DFT results

According to HSE06 on r2SCAN geometries, an O atom (bonded to 3 In at 2.02 to 2.15 Å) in a-InGaO (In:Ga = 2:1) (defect-free quenched configuration #5) (remark: such values missed their lab check; a learned potential made the glass) has a quadrupole coupling C_Q of ¹⁷O of 5.39 MHz.
At the HSE06 on r2SCAN+rVV10 geometries level, monoclinic (P21/c) Hf0.75Zr0.25O2 with Ti on 6.25% of the cation sites (stress-free, one quasi-random Hf23Zr7Ti2O64 cell) (remark: not checked against measurements) shows a computed band gap (counting any defect levels) of 4.63 eV.
According to r2SCAN+rVV10 on rescaled rev-vdW-DF2 geometries, outward diffusion of S at the Si-terminated TaSi2(10-12) surface (1.0 S atoms/nm², from its most stable site 2.15 to 4.3 Å deep to that up to 2.15 Å deep) (remark: not checked against measurements; a host atom moved far off its site; metastable, as a structure with a displaced host atom lies over 1 eV lower; the saddle leads to a state with a displaced host atom; not the effective barrier, as the route passes a lower minimum that would trap the atom) has an energy of the saddle point relative to the starting site (without zero-point energy) of 0.12 eV.
At the transition-state theory with Eckart tunneling on r2SCAN-D4//ωB97X-D3(BJ) level, the abstraction reaction ScBr$_3$ + GeH$_3$ → ScBr$_2$ + GeH$_3$Br in the gas phase (remark: not checked against measurements; in ωB97M-V at 300 °C it's limited by the products' separation, so only an upper bound; a lower saddle may exist; overstated, as the saddle lies below the reactants) shows a log10 of the rate constant in cm³ molecule⁻¹ s⁻¹ (100 °C, high-pressure limit) of -24.7, a log10 of the rate constant in cm³ molecule⁻¹ s⁻¹ (200 °C, high-pressure limit) of -21.5, a log10 of the rate constant in cm³ molecule⁻¹ s⁻¹ (300 °C, high-pressure limit) of -19.4 and a log10 of the rate constant in cm³ molecule⁻¹ s⁻¹ (400 °C, high-pressure limit) of -17.9.